Simulation summary

When the (100) surface plane of AlBiO4 [Cmmm, No. 65] (13.0 Å slab) is calculated with HISS+SOC, the calculated band-gap energy is 0.00 eV.
When the (010) surface plane of Y2PdAuAl4 [Amm2, No. 38] (4.3 Å slab) is calculated with r2SCAN, the calculated band-gap energy is 0.00 eV.
We ran PBEsol on Zr6AlN [R-3, No. 148] and found that its calculated band-gap energy is 0.00 eV.
When the (001) surface plane of TiW2 [I4/mmm, No. 139] (19.0 Å slab) is calculated with MVS, the calculated band-gap energy is 0.00 eV.
When the (101) surface plane of Hf5RhSb2 [I4/mcm, No. 140] (7.3 Å slab) is calculated with HSE06, the calculated band-gap energy is 0.00 eV.
We ran HSE06 on Cs2CeI6 [Fm-3m, No. 225] and found that its calculated band-gap energy is 1.85 eV.
When scheelite lutetium orthovanadate is calculated with r2SCAN, the calculated band-gap energy is 2.90 eV. As measured, LuVO4 (I41/amd) has a band gap of 3.8 eV (single crystal).
We ran HSE03 on the (010) surface plane of KCaBrI2 [P21/m, No. 11] (9.1 Å slab) and found that its calculated band-gap energy is 4.54 eV.
When the (100) surface plane of CaZnGa3 [I-4m2, No. 119] (6.2 Å slab) is calculated with HSE12, the calculated band-gap energy is 0.00 eV.
We ran HSE06 on the (101) surface of PdNiSn4 [P4/mmm] (7.3 Å film) and found that its calculated band-gap energy is 0.00 eV.
We ran HSE06 on the (10-10) surface plane of Ga2AlAs3 [P31m, No. 157] (6.0 Å slab) and found that its calculated band-gap energy is 1.52 eV.
We ran HSE06 on Ba2CoN2 [I4/mmm, No. 139] and found that its calculated band-gap energy is 0.00 eV.
When the (001) surface plane of ZrPtGe [Pnma, No. 62] (7.7 Å slab) is calculated with r2SCAN, the calculated band-gap energy is 0.00 eV.
When the (10-10) surface of Ca2Au6Sb [P-3m1] (16.5 Å film) is calculated with HISS, the calculated band-gap energy is 0.00 eV.
We ran HSE06 on the (110) surface plane of Pd2In [C2/m, No. 12] (14.7 Å slab) and found that its calculated band-gap energy is 0.00 eV.
We ran HISS+SOC on the (010) surface plane of Ag2TeS3 [Cc, No. 9] (17.0 Å slab) and found that its calculated band-gap energy is 2.73 eV.
When a (10-10) film of AuGa (about 10 Å thick, with Pb for the outermost Ga) is calculated with BEEF-vdW, the calculated band-gap energy is 0.00 eV.
We ran HISS on the (010) surface plane of Pb3CdSeTe3 [Cm, No. 8] (11.0 Å slab) and found that its calculated band-gap energy is 1.14 eV.
When a slab cut parallel to the (100) plane of Mn2ZrGe2 (around 8 Å in thickness, indices relative to the ordered structure's axes, outermost Mn exchanged for Fe) is calculated with PBEsol+DMFT, the calculated band-gap energy is 0.00 eV.
When the (10-10) surface of ZrRuAl [P-62m] (14.7 Å film) is calculated with HSE12s, the calculated band-gap energy is 0.00 eV.
We ran HSE06 on Hf2C [P-3m1, No. 164] and found that its calculated band-gap energy is 0.00 eV.
We ran WC on a slab cut parallel to the (111) plane of YbIn3 (≈8 Å thick, In → Pb substitution at the outermost In sites) and found that its calculated band-gap energy is 0.00 eV.
When Hf8Sn [I4/mmm, No. 139] is calculated with OFR2, the calculated band-gap energy is 0.00 eV.
We ran HSE06 on the (100) surface of La3GaSi [P21/m] (13.7 Å film) and found that its calculated band-gap energy is 0.00 eV.